Q: What does HSE06+D3(BJ) give for PtTaS2Te2 [P3m1] (remark: doubtful: it includes the strain energy of another functional's geometry)?
A: The formation enthalpy is -0.5 eV atom⁻¹.

Q: What does rSCAN give for B4P2BiSb [P3m1] (remark: doubtful: it includes the strain energy of another functional's geometry)?
A: The formation enthalpy is 0.3 eV atom⁻¹.